DFT results

CaHfPt10 [P6/mmm]
functional: vdW-DF2
remark: doubtful: it includes the strain energy of another functional's geometry
formation energy: -0.29 eV per atom

Mg2SSe [P-4m2], +0.8% uniaxial strain along [001]
functional: PBE0
calculated smallest direct gap: 4.502 eV

rhombohedral ordered Sn0.2Si0.8C [R3m, no. 160]
functional: PET-MAD-S 1.6 (machine-learned potential)
bulk modulus: 196 GPa

cubic Li2VNbO6 [Fm-3m, no. 225]
functional: PBEsol
volume: 11.0 Å³ per atom

trigonal TiNi3Al2 [P-3m1, no. 164]
functional: PBEsol
lattice constant a: 4.095 Å
lattice constant c: 5.021 Å
density: 6.330 g/cm³
mean distance to the nearest neighbour: 2.494 Å

monoclinic Co4NiSi10 [C2/m, no. 12], -3.6% axial strain along [010] at fixed cross-section
functional: r2SCAN
density of states within about 0.4 eV of the Fermi level: 0.253 states/eV per atom
energy relative to the unstrained cell: 17.19 meV/atom
uniaxial stress, positive in tension: -12.37 GPa

rock salt BaSe [Fm-3m, no. 225], ε_biax = +1.6% in the (001) plane
functional: GW (G₀W₀@PBE)
calculated smallest direct gap: 3.490 eV
experiment: unstrained BaSe (NaCl type, Fm-3m): smallest direct gap = 3.66 eV (single crystal, 2 K, direct gap at X point)

MgZn5Te6 [Pmm2]
functional: PBEsol
lowest optical phonon at the zone centre (negative if imaginary): 33.81 cm⁻¹
mean electronic relative permittivity: 8.488
long-wavelength refractive index (mean over directions): 2.913

beta-MoGe2, ε_biax = -0.5% in the (001) plane
functional: PBE
density of states within about 0.2 eV of the Fermi level: 0.260 states/eV per atom
mean Fermi velocity: 3.923 10⁵ m/s
energy relative to the unstrained cell: 0.984 meV/atom
mean in-plane stress, positive in tension: -1.893 GPa

trigonal ordered In0.5Ga0.5N [P3m1, no. 156]
functional: PET-OMat-S (machine-learned potential)
volume: 13.9 Å³ per atom

cubic RuFeNiAl [F-43m, no. 216], +1.6% axial strain along [111] at fixed cross-section
functional: PBE
net magnetic moment: 1.03 μB per atom

monoclinic YScSi2O7 [C2, no. 5], +5.4% [010]/[100] shear strain
functional: PBEsol
calculated smallest direct gap: 4.937 eV